Computed values

tetragonal BaCaW2O8 (space group #82) was studied in PET-MAD-S 1.6 (machine-learned potential), where its S-wave velocity of the polycrystalline material equals 2.176 km/s and its Debye temperature from elastic constants equals 294.9 K.